Relaxed structures from a DFT study of N on O's site near the interface of SiO2 on the polar faces of GaN

They can include metastable forms and reference structures, such as a clean host or a free molecule. Learned potentials proposed many of the starting structures, and made any amorphous part.

A periodic cell (Ga79H6N76O72Si33, charge +4, net moment 1 μB), relaxed in r2SCAN:
266
Lattice="11.4786 0 0 -0.4415 11.4701 0 0.483 -0.349 25.1699" pbc="T T T"
N 2.313 8.854 0.42
N 8.472 7.21 0.499
N 4.599 11.128 0.585
N 9.394 4.195 0.689
N 6.259 4.898 0.732
N 3.229 5.743 0.711
N 0.128 6.494 0.709
N 5.42 8.024 0.669
N 1.906 0.487 0.81
N 1.02 3.485 0.836
N 10.724 9.58 0.806
N 7.73 10.365 0.827
N 10.325 1.2 0.884
N 7.208 1.938 0.875
N 4.12 2.735 0.952
Ga 10.264 7.75 1.234
Ga 4.082 9.358 1.197
Ga 3.73 0.898 1.34
Ga 11.131 4.755 1.348
Ga 8.027 5.445 1.252
Ga 1.888 7.073 1.252
Ga 7.209 8.558 1.301
Ga 1.043 10.111 1.29
Ga 6.769 0.128 1.361
Ga 8.988 2.445 1.414
Ga 2.771 4.009 1.429
Ga 5.005 6.218 1.357
Ga 0.573 1.72 1.474
Ga 5.891 3.2 1.501
Ga 9.464 10.903 1.47
N 8.071 5.508 3.246
N 1.909 7.061 3.244
N 10.263 7.79 3.233
N 4.102 9.331 3.207
N 6.763 0.135 3.326
N 3.689 0.905 3.319
N 11.158 4.739 3.313
N 4.997 6.268 3.304
N 7.202 8.548 3.262
N 1.035 10.088 3.26
N 0.594 1.693 3.4
N 8.963 2.451 3.372
N 5.88 3.204 3.42
N 2.778 3.992 3.366
N 9.428 10.86 3.399
Ga 1.924 0.392 3.947
Ga 3.228 5.784 3.94
Ga 0.133 6.536 3.893
Ga 8.52 7.272 3.921
Ga 5.43 8.061 3.904
Ga 2.361 8.829 3.914
Ga 10.756 9.554 3.924
Ga 4.559 11.091 3.941
Ga 10.302 1.181 4.007
Ga 7.205 1.91 3.993
Ga 4.1 2.691 3.989
Ga 1.011 3.485 3.985
Ga 9.389 4.25 3.952
Ga 6.33 5.006 3.966
Ga 7.649 10.325 3.95
N 1.905 0.4 5.905
N 7.187 1.931 5.933
N 4.092 2.708 5.944
N 1.007 3.476 5.921
N 9.384 4.258 5.907
N 6.318 5.013 5.918
N 3.239 5.779 5.897
N 0.14 6.536 5.879
N 8.516 7.288 5.89
N 5.44 8.063 5.883
N 2.36 8.842 5.891
N 10.756 9.572 5.884
N 7.647 10.337 5.91
N 4.558 11.108 5.909
N 10.297 1.179 5.958
Ga 3.662 0.909 6.54
Ga 8.948 2.467 6.53
Ga 5.872 3.231 6.548
Ga 2.76 4.004 6.537
Ga 11.156 4.744 6.52
Ga 5.002 6.287 6.549
Ga 1.915 7.054 6.496
Ga 10.276 7.809 6.516
Ga 4.131 9.331 6.542
Ga 1.019 10.104 6.546
Ga 9.421 10.838 6.529
Ga 6.769 0.146 6.551
Ga 0.601 1.689 6.555
Ga 8.065 5.522 6.582
Ga 7.201 8.564 6.553
N 6.783 0.154 8.512
N 3.654 0.916 8.499
N 0.616 1.687 8.52
N 8.934 2.467 8.463
N 5.859 3.242 8.505
N 2.729 4.015 8.489
N 11.153 4.727 8.479
N 5.012 6.283 8.529
N 1.94 7.061 8.463
N 10.271 7.813 8.482
N 7.214 8.57 8.526
N 4.153 9.336 8.529
N 1.019 10.118 8.537
N 9.445 10.827 8.485
N 8.047 5.517 8.556
Ga 10.279 1.187 9.011
Ga 0.142 6.529 8.965
Ga 7.181 1.957 9.128
Ga 4.067 2.736 9.053
Ga 9.383 4.226 9.131
Ga 3.254 5.756 9.116
Ga 2.363 8.856 9.062
Ga 4.569 11.157 9.102
Ga 1.916 0.421 9.207
Ga 0.988 3.47 9.183
Ga 6.286 4.994 9.233
Ga 8.522 7.293 9.184
Ga 5.481 8.043 9.18
Ga 10.75 9.561 9.182
Ga 7.687 10.356 9.156
N 10.245 1.202 10.892
N 3.994 2.784 10.944
N 0.21 6.54 10.878
N 7.136 1.969 11.086
N 9.372 4.22 11.079
N 3.247 5.772 11.11
N 2.399 8.858 11.074
N 7.751 10.38 11.111
N 4.552 11.179 11.089
N 0.917 3.449 11.224
N 8.526 7.271 11.167
N 5.5 8.066 11.214
N 10.796 9.5 11.236
N 1.939 0.423 11.291
N 6.215 4.981 11.284
Ga 1.933 7.059 11.333
Ga 4.18 9.382 11.463
Ga 11.11 4.838 11.636
Ga 6.815 0.173 11.713
Ga 3.76 1.063 11.713
Ga 0.437 1.589 11.712
Ga 8.932 2.425 11.673
Ga 5.731 3.128 11.716
Ga 10.334 7.632 11.685
Ga 9.541 10.928 11.669
Ga 2.725 3.986 11.806
Ga 8.033 5.46 11.775
Ga 4.937 6.317 11.941
Ga 7.298 8.628 11.864
Ga 1.073 10.074 11.878
O 10.71 6.063 13.099
O 10.991 0.335 13.188
O 4.879 2.013 13.192
H 2.794 4.007 13.333
O 8.929 1.962 13.429
O 6.184 11.207 13.435
O 8.228 5.319 13.563
O 1.453 9.598 13.612
O 7.46 8.874 13.665
O 4.573 6.639 13.763
Si 9.83 0.911 14.251
Si 9.646 5.577 14.261
Si 7.118 10.291 14.377
O 8.519 11.083 14.716
Si 4.95 2.353 14.796
O 6.012 3.6 14.896
O 3.656 10.31 14.911
O 10.179 4.232 14.961
Si 2.257 9.533 14.964
Si 3.904 6.549 15.197
O 2.658 7.826 15.232
O 9.645 6.806 15.317
O 3.491 2.781 15.361
O 2.846 5.343 15.405
O 10.55 1.651 15.494
O 5.382 1.069 15.676
H 1.914 7.432 15.722
O 6.167 10.149 15.708
O 0.972 3.427 15.762
Si 4.792 10.949 15.921
Si 10.864 3.171 15.965
Si 2.493 3.863 16.015
O 7.346 5.83 16.026
Si 6.757 4.3 16.171
O 1.445 9.802 16.292
O 4.76 6.809 16.549
Si 8.509 6.925 16.452
O 7.868 3.276 16.717
O 8.173 8.504 16.668
O 10.423 9.959 16.83
O 5.577 4.451 17.287
O 4.228 10.713 17.438
O 10.313 3.345 17.493
Si 0.392 9.699 17.513
Si 8.963 9.665 17.491
O 2.664 3.96 17.603
O 8.012 10.962 17.685
Si 5.253 5.929 17.882
O 9.087 6.453 17.885
Si 8.784 3.205 18.067
O 0.508 8.219 18.182
O 0.838 10.857 18.566
O 6.567 6.435 18.697
O 8.533 1.819 18.845
Si 2.679 4.896 18.912
O 4.007 5.825 18.898
Si 7.984 0.324 19.004
O 1.383 5.847 19.016
O 9.393 9.248 19.005
Si 4.465 11.14 18.971
O 6.365 0.29 19.142
O 8.298 4.356 19.105
Si 8.104 5.966 19.083
N 3.949 1.174 19.272
Si 0.916 7.328 19.494
O 3.99 9.991 19.982
Si 1.14 -0.147 20.119
O 2.751 3.789 20.092
O 2.202 8.044 20.157
O 1.643 1.404 20.308
O 8.095 11.074 20.345
Si 3.016 2.249 20.371
Si 9.394 10.117 20.386
O 8.551 6.632 20.469
O 11.173 7.161 20.549
O 10.649 11.134 20.554
Si 2.819 9.317 20.932
O 1.675 10.458 21.05
Si 9.742 7.367 21.285
O 9.448 8.951 21.477
O 4.091 2.188 21.55
O 5.336 0.02 22.329
O 3.236 8.849 22.416
Si 4.889 1.479 22.798
O 9.683 6.753 22.803
O 5.714 8.944 23.37
O 6.111 2.247 23.519
O 4.909 4.419 23.509
O 11.086 4.583 23.523
O 2.331 5.038 23.544
O 1.114 7.66 23.503
O 9.775 2.229 23.606
O 8.392 4.447 23.626
O 6.979 6.541 23.637
O 1.117 1.169 23.673
O 7.798 -0.263 23.775
O 4.293 6.886 23.783
O 8.31 8.616 23.825
Si 2.308 8.687 23.767
O 1.739 10.217 23.83
O 9.923 10.639 23.803
Ga 5.617 10.676 23.767
O 3.678 1.14 23.875
Ga 6.628 4.038 23.943
Ga 0.77 5.903 23.913
Si 8.539 7.027 23.923
Si 9.811 3.77 24.028
Ga 10.854 0.888 24.075
Si 3.78 5.367 24.082
Si 5.746 7.548 24.064
Si 2.334 0.303 24.218
Si 8.457 10.154 24.22
H 7.669 1.561 25.018
H 1.514 3.099 24.981
H 11.145 9.345 24.957
H 4.658 2.423 25.106

A periodic cell (Ga79H6N76O72Si33, charge +3, net moment 2 μB), relaxed in r2SCAN:
266
Lattice="11.4786 0 0 -0.4415 11.4701 0 0.483 -0.349 25.1699" pbc="T T T"
N 8.451 7.249 0.47
N 2.317 8.809 0.463
N 9.398 4.186 0.651
N 6.266 4.878 0.729
N 3.254 5.713 0.709
N 0.13 6.454 0.715
N 5.406 8.024 0.69
N 1.996 0.436 0.785
N 1.041 3.451 0.834
N 10.717 9.561 0.804
N 7.704 10.412 0.806
N 4.6 11.092 0.826
N 10.387 1.18 0.853
N 7.222 1.917 0.9
N 4.126 2.678 0.929
Ga 8.039 5.446 1.245
Ga 10.264 7.726 1.244
Ga 1.889 7.018 1.292
Ga 7.202 8.582 1.326
Ga 4.063 9.29 1.333
Ga 1.042 10.064 1.328
Ga 9.025 2.426 1.405
Ga 2.794 3.978 1.436
Ga 11.137 4.713 1.368
Ga 5.02 6.202 1.382
Ga 6.8 0.134 1.509
Ga 3.735 0.884 1.489
Ga 0.632 1.675 1.476
Ga 5.901 3.182 1.527
Ga 9.464 10.892 1.462
N 8.074 5.486 3.233
N 10.262 7.761 3.23
N 11.161 4.699 3.313
N 5.004 6.245 3.315
N 1.909 7.024 3.258
N 7.199 8.539 3.274
N 4.096 9.293 3.287
N 1.035 10.059 3.279
N 6.77 0.114 3.42
N 3.688 0.882 3.406
N 0.612 1.651 3.395
N 8.973 2.42 3.36
N 5.881 3.177 3.434
N 2.791 3.957 3.363
N 9.426 10.836 3.388
Ga 0.125 6.501 3.908
Ga 8.517 7.25 3.932
Ga 10.745 9.528 3.942
Ga 1.913 0.355 4.007
Ga 10.307 1.154 4.017
Ga 7.217 1.905 4.037
Ga 4.104 2.68 4.046
Ga 1.017 3.451 3.994
Ga 9.387 4.223 3.957
Ga 6.334 4.986 3.984
Ga 3.232 5.752 3.959
Ga 5.436 8.028 3.959
Ga 2.344 8.79 3.964
Ga 7.663 10.3 4.006
Ga 4.558 11.059 4.021
N 1.9 0.357 5.947
N 1.007 3.437 5.925
N 9.377 4.219 5.907
N 6.314 4.979 5.931
N 3.239 5.74 5.9
N 0.133 6.497 5.877
N 8.509 7.255 5.898
N 5.438 8.027 5.923
N 2.353 8.804 5.915
N 10.749 9.538 5.897
N 10.293 1.14 5.966
N 7.185 1.899 5.967
N 4.091 2.675 5.984
N 7.647 10.3 5.952
N 4.555 11.065 5.97
Ga 11.153 4.705 6.532
Ga 1.911 7.009 6.515
Ga 10.276 7.767 6.534
Ga 6.77 0.109 6.594
Ga 3.658 0.871 6.584
Ga 0.596 1.653 6.576
Ga 8.952 2.431 6.552
Ga 5.873 3.199 6.584
Ga 2.754 3.975 6.569
Ga 8.064 5.484 6.593
Ga 4.993 6.243 6.585
Ga 7.201 8.523 6.595
Ga 4.116 9.282 6.6
Ga 1.014 10.052 6.588
Ga 9.424 10.798 6.565
N 1.935 7.012 8.442
N 3.648 0.869 8.539
N 0.603 1.642 8.532
N 8.921 2.422 8.483
N 5.852 3.199 8.534
N 2.72 3.984 8.508
N 11.14 4.681 8.479
N 10.267 7.766 8.489
N 9.429 10.782 8.524
N 6.769 0.108 8.56
N 8.037 5.473 8.561
N 4.992 6.239 8.551
N 7.205 8.53 8.568
N 4.127 9.284 8.582
N 1.012 10.056 8.562
Ga 10.269 1.147 9.03
Ga 0.163 6.488 8.998
Ga 4.049 2.706 9.07
Ga 9.375 4.188 9.143
Ga 4.552 11.099 9.145
Ga 1.896 0.361 9.219
Ga 7.17 1.917 9.157
Ga 0.98 3.433 9.191
Ga 3.216 5.742 9.193
Ga 8.523 7.241 9.195
Ga 5.463 7.989 9.216
Ga 2.326 8.76 9.154
Ga 10.745 9.506 9.21
Ga 7.671 10.315 9.201
Ga 6.271 4.961 9.256
N 10.227 1.157 10.911
N 0.227 6.489 10.864
N 3.979 2.735 10.96
N 7.117 1.912 11.127
N 9.353 4.163 11.093
N 3.224 5.735 11.121
N 2.358 8.768 11.113
N 0.906 3.402 11.222
N 8.519 7.216 11.174
N 5.483 8.014 11.25
N 7.716 10.347 11.197
N 4.539 11.114 11.169
N 1.911 0.366 11.273
N 6.214 4.934 11.283
N 10.778 9.453 11.257
Ga 4.113 9.29 11.478
Ga 11.109 4.812 11.6
Ga 6.778 0.131 11.741
Ga 3.704 1.012 11.679
Ga 0.438 1.554 11.704
Ga 8.921 2.378 11.693
Ga 5.712 3.103 11.719
Ga 10.354 7.559 11.672
Ga 9.55 10.882 11.678
Ga 2.713 3.974 11.814
Ga 8.02 5.407 11.799
Ga 1.884 6.962 11.799
Ga 7.281 8.543 11.846
Ga 1.077 10.004 11.921
Ga 4.899 6.237 11.987
O 10.635 6.024 13.046
O 11.025 0.331 13.187
O 4.909 2.042 13.217
H 2.745 3.911 13.346
H 1.672 6.904 13.31
O 8.876 1.844 13.446
O 8.2 5.253 13.6
O 6.175 11.128 13.6
O 7.497 8.767 13.672
O 1.388 9.773 13.694
O 4.724 6.405 13.818
Si 9.882 0.88 14.248
Si 9.644 5.53 14.239
Si 7.292 10.1 14.506
O 3.682 10.589 14.61
O 8.62 10.995 14.716
Si 4.96 2.507 14.787
O 6.01 3.749 14.838
O 10.223 4.184 14.898
Si 2.411 9.546 14.889
O 3.061 8.081 14.976
Si 5.13 11.17 14.957
Si 3.87 6.69 15.157
O 9.685 6.756 15.298
O 3.541 2.898 15.434
O 2.805 5.468 15.44
O 10.575 1.635 15.493
O 5.497 1.176 15.584
O 6.165 10.158 15.712
O 1.008 3.431 15.784
Si 10.904 3.165 15.941
Si 2.499 3.994 16.025
O 7.304 6.011 15.995
Si 6.746 4.468 16.097
O 1.743 9.885 16.325
Si 8.538 7.021 16.383
O 8.327 8.652 16.48
O 7.905 3.461 16.591
O 4.733 6.873 16.56
O 10.621 10.042 16.767
O 5.611 4.535 17.269
Si 0.602 9.765 17.447
Si 9.14 9.764 17.37
O 10.311 3.351 17.459
O 8.183 11.069 17.534
O 2.631 4.042 17.637
Si 5.234 6.012 17.853
O 9.047 6.613 17.859
Si 8.756 3.297 17.965
O 3.907 1.464 18.217
O 0.572 8.308 18.179
O 0.952 10.916 18.562
O 8.373 1.909 18.7
O 6.544 6.517 18.695
Si 8.01 0.358 18.826
Si 2.68 4.985 18.931
O 4.027 5.871 18.927
O 9.438 9.309 18.901
O 6.383 0.129 18.954
O 8.311 4.444 19.021
Si 8.079 6.052 19.034
O 1.39 5.932 19.094
N 4.049 1.359 19.441
Si 0.915 7.426 19.498
Si 1.168 -0.079 20.088
Si 5.253 0.001 20.062
O 2.744 3.895 20.15
O 2.181 8.163 20.197
O 4.087 10.051 20.173
O 8.137 11.166 20.197
O 1.52 1.515 20.284
Si 9.402 10.161 20.288
O 8.545 6.657 20.444
O 11.152 7.284 20.54
O 10.692 11.112 20.52
Si 2.836 2.377 20.557
Si 2.807 9.393 21.001
O 1.759 10.634 21.079
Si 9.703 7.433 21.257
O 9.342 9.012 21.396
O 5.585 0.602 21.51
O 3.631 2.258 21.937
O 3.21 8.921 22.482
Si 4.868 1.513 22.663
O 9.624 6.851 22.789
O 11.029 4.639 23.447
O 4.964 4.476 23.46
O 1.175 7.533 23.471
O 5.551 9.044 23.471
O 4.075 0.352 23.636
O 1.356 1.099 23.648
O 5.978 2.193 23.56
O 9.947 2.221 23.555
O 8.362 4.315 23.552
O 2.36 4.939 23.57
O 6.95 6.629 23.629
O 9.784 10.768 23.724
O 7.571 -0.229 23.75
O 4.248 6.901 23.787
Si 2.311 8.582 23.823
O 8.216 8.728 23.785
Ga 0.796 5.817 23.942
Si 8.502 7.154 23.916
O 1.568 10.049 23.904
Si 9.819 3.754 23.993
Ga 6.628 4.031 23.976
Ga 11.019 0.89 24.063
Si 3.8 5.349 24.088
Si 5.692 7.595 24.096
Ga 5.444 10.69 24.139
Si 2.456 0.088 24.203
Si 8.342 10.27 24.197
H 7.663 1.495 25.048
H 1.552 3.071 24.981
H 11.167 9.313 24.956
H 4.729 2.333 25.085

A periodic cell (Ga79H6N76O72Si33, charge +1), relaxed in r2SCAN:
266
Lattice="11.4786 0 0 -0.4415 11.4701 0 0.483 -0.349 25.1699" pbc="T T T"
N 8.447 7.246 0.466
N 2.309 8.814 0.451
N 9.391 4.187 0.652
N 6.26 4.875 0.722
N 3.251 5.718 0.702
N 0.124 6.458 0.709
N 5.405 8.025 0.683
N 1.989 0.439 0.786
N 1.036 3.456 0.827
N 10.71 9.562 0.802
N 7.703 10.409 0.81
N 4.598 11.099 0.784
N 10.381 1.184 0.851
N 7.217 1.92 0.895
N 4.12 2.681 0.921
Ga 8.03 5.447 1.234
Ga 10.258 7.728 1.235
Ga 1.886 7.027 1.275
Ga 7.198 8.583 1.315
Ga 4.061 9.305 1.3
Ga 1.038 10.069 1.313
Ga 9.019 2.425 1.397
Ga 2.79 3.982 1.421
Ga 11.133 4.717 1.357
Ga 5.017 6.204 1.366
Ga 6.785 0.131 1.48
Ga 3.736 0.881 1.466
Ga 0.628 1.677 1.464
Ga 5.893 3.182 1.519
Ga 9.459 10.896 1.455
N 8.07 5.49 3.228
N 1.905 7.028 3.247
N 10.258 7.765 3.225
N 11.157 4.703 3.306
N 5 6.249 3.305
N 7.196 8.541 3.267
N 4.093 9.299 3.267
N 1.03 10.062 3.271
N 6.764 0.117 3.402
N 3.686 0.885 3.392
N 0.607 1.656 3.388
N 8.969 2.424 3.355
N 5.877 3.18 3.428
N 2.787 3.961 3.352
N 9.423 10.84 3.384
Ga 9.383 4.227 3.949
Ga 3.228 5.757 3.947
Ga 0.122 6.506 3.898
Ga 8.512 7.254 3.925
Ga 5.43 8.034 3.944
Ga 2.343 8.795 3.949
Ga 10.742 9.532 3.935
Ga 1.911 0.359 3.994
Ga 10.304 1.158 4.009
Ga 7.212 1.905 4.025
Ga 4.099 2.682 4.034
Ga 1.014 3.455 3.985
Ga 6.33 4.989 3.976
Ga 7.657 10.305 3.993
Ga 4.554 11.062 4.006
N 1.898 0.362 5.936
N 1.005 3.442 5.916
N 9.374 4.223 5.901
N 6.311 4.983 5.923
N 3.236 5.744 5.891
N 0.13 6.502 5.869
N 8.506 7.26 5.892
N 5.435 8.032 5.911
N 2.351 8.809 5.903
N 10.746 9.543 5.891
N 7.644 10.306 5.942
N 10.291 1.145 5.959
N 7.182 1.902 5.958
N 4.088 2.678 5.974
N 4.552 11.07 5.957
Ga 8.948 2.435 6.547
Ga 11.151 4.711 6.525
Ga 1.909 7.015 6.508
Ga 10.274 7.772 6.53
Ga 6.765 0.113 6.589
Ga 3.656 0.874 6.577
Ga 0.595 1.657 6.57
Ga 5.87 3.203 6.577
Ga 2.753 3.98 6.561
Ga 8.061 5.489 6.588
Ga 4.99 6.25 6.579
Ga 7.197 8.53 6.589
Ga 4.114 9.288 6.593
Ga 1.013 10.056 6.582
Ga 9.42 10.803 6.561
N 1.933 7.019 8.435
N 3.646 0.873 8.531
N 0.602 1.648 8.525
N 8.919 2.427 8.478
N 5.851 3.204 8.527
N 2.72 3.989 8.5
N 11.139 4.688 8.472
N 4.991 6.247 8.543
N 10.265 7.773 8.485
N 9.426 10.787 8.52
N 6.765 0.114 8.553
N 8.036 5.48 8.555
N 7.202 8.538 8.562
N 4.127 9.29 8.57
N 1.012 10.061 8.554
Ga 10.269 1.152 9.031
Ga 0.161 6.495 8.997
Ga 4.048 2.708 9.068
Ga 9.374 4.193 9.139
Ga 1.896 0.367 9.222
Ga 7.166 1.92 9.158
Ga 0.978 3.439 9.188
Ga 3.215 5.749 9.187
Ga 8.521 7.25 9.194
Ga 5.458 7.999 9.22
Ga 2.33 8.768 9.154
Ga 10.746 9.514 9.212
Ga 7.667 10.322 9.204
Ga 4.549 11.102 9.153
Ga 6.269 4.967 9.252
N 10.229 1.162 10.91
N 0.224 6.495 10.861
N 3.979 2.738 10.954
N 7.117 1.917 11.126
N 9.352 4.169 11.087
N 3.226 5.743 11.112
N 2.36 8.774 11.107
N 0.905 3.41 11.213
N 8.52 7.225 11.171
N 5.483 8.021 11.247
N 7.714 10.355 11.199
N 4.537 11.121 11.169
N 1.91 0.373 11.272
N 6.214 4.939 11.275
N 10.78 9.46 11.257
Ga 4.111 9.299 11.527
Ga 11.108 4.817 11.602
Ga 3.704 1.022 11.703
Ga 0.439 1.561 11.714
Ga 8.92 2.383 11.691
Ga 5.71 3.109 11.725
Ga 10.355 7.566 11.679
Ga 9.549 10.887 11.687
Ga 6.771 0.136 11.757
Ga 2.714 3.981 11.807
Ga 8.019 5.415 11.791
Ga 1.885 6.97 11.794
Ga 7.278 8.551 11.852
Ga 1.083 10.01 11.926
Ga 4.901 6.244 11.985
O 10.639 6.024 13.049
O 11.015 0.331 13.19
O 4.917 2.066 13.214
H 2.744 3.924 13.334
H 1.673 6.91 13.303
O 8.872 1.849 13.443
O 8.202 5.267 13.588
O 6.158 11.125 13.612
O 7.497 8.777 13.676
O 1.407 9.775 13.693
O 4.749 6.409 13.812
Si 9.639 5.538 14.244
Si 9.874 0.887 14.253
Si 7.28 10.11 14.512
O 3.672 10.61 14.651
O 8.608 11.006 14.717
Si 4.964 2.522 14.797
O 6.02 3.761 14.845
O 10.204 4.19 14.907
Si 2.415 9.546 14.908
O 3.096 8.09 14.95
Si 5.122 11.182 14.998
Si 3.88 6.685 15.149
O 9.68 6.772 15.292
O 3.534 2.922 15.395
O 2.798 5.473 15.376
O 10.575 1.646 15.487
O 5.529 1.202 15.572
O 6.166 10.16 15.726
O 1.003 3.451 15.759
Si 10.907 3.175 15.947
Si 2.499 4.01 16.015
O 7.324 5.992 15.999
Si 6.753 4.454 16.121
O 1.72 9.831 16.331
Si 8.543 7.014 16.398
O 8.313 8.635 16.519
O 7.908 3.441 16.606
O 4.731 6.846 16.56
O 10.615 9.976 16.762
O 5.621 4.528 17.284
Si 9.144 9.746 17.407
O 10.313 3.353 17.46
Si 0.593 9.726 17.472
O 2.628 4.125 17.6
O 8.199 11.052 17.569
Si 5.231 5.999 17.871
O 9.07 6.586 17.862
Si 8.76 3.27 17.982
O 3.728 1.105 18.214
O 0.589 8.256 18.187
O 0.883 10.866 18.584
O 8.402 1.886 18.715
O 6.562 6.509 18.688
Si 8.003 0.334 18.871
O 9.472 9.301 18.934
O 6.42 0.079 19.016
O 8.319 4.429 19.031
Si 2.704 4.947 18.968
O 4.043 5.868 18.953
Si 8.092 6.036 19.038
O 1.418 5.908 19.158
N 4.071 1.294 19.532
Si 0.952 7.408 19.525
Si 5.176 0.079 20.041
Si 1.203 -0.051 20.098
O 2.779 3.831 20.123
O 2.205 8.157 20.221
O 4.138 10.029 20.196
O 8.195 11.176 20.232
O 1.518 1.526 20.3
Si 9.45 10.17 20.317
Si 2.967 2.267 20.44
O 8.561 6.649 20.444
O 11.172 7.272 20.562
O 10.735 11.102 20.584
Si 2.853 9.414 20.982
O 1.773 10.62 21.087
Si 9.72 7.431 21.256
O 9.36 9.003 21.415
O 5.603 0.515 21.586
O 3.625 2.274 21.952
O 3.206 8.931 22.495
Si 4.857 1.515 22.624
O 9.626 6.84 22.791
O 4.968 4.494 23.456
O 11.024 4.633 23.458
O 1.144 7.55 23.479
O 5.568 9.055 23.473
O 5.957 2.185 23.577
O 9.925 2.216 23.568
O 8.35 4.312 23.56
O 2.354 4.962 23.574
O 6.951 6.637 23.62
O 4.061 0.36 23.66
O 1.344 1.119 23.675
O 9.788 10.76 23.741
O 7.58 -0.217 23.771
O 4.252 6.909 23.785
Si 2.287 8.602 23.802
O 8.225 8.727 23.792
Ga 0.786 5.827 23.927
Si 8.501 7.153 23.906
O 1.538 10.062 23.914
Ga 11.016 0.889 24.049
Si 9.809 3.751 23.993
Ga 6.614 3.988 23.962
Si 3.801 5.359 24.076
Si 5.695 7.605 24.083
Ga 5.415 10.735 24.055
Si 2.454 0.1 24.194
Si 8.339 10.27 24.198
H 7.655 1.497 25.042
H 1.546 3.07 24.973
H 11.159 9.317 24.954
H 4.73 2.328 25.075
